| Formula | System | Method | Remark | Zero-point energy correction to the reaction energy from separated reactants to separated products [eV] |
|---|---|---|---|---|
| amorphous Si₃N₄ with 4.3 × 10¹⁴ F/cm² and 4.3 × 10¹⁴ NH/cm² | etch step (*N)SiF3 + CF4(g) → *N(CF3) + SiF4(g) (CF4 breaking the last Si-N back bond; once the site has reacted with 2 HF), Si site with initial Si-F bond lengths of 1.57, 1.58 and 1.58 Å and Si-N of 1.67 Å, cleavage of the 1.67 Å bond, 1.16 nm² surface cell | r2SCAN+rVV10 | its edge-sharing tetrahedra may be unusually reactive; one patch of a glass that a learned potential made; one site of one small amorphous model; the surface is metastable, as it has a lower form | -0.02 |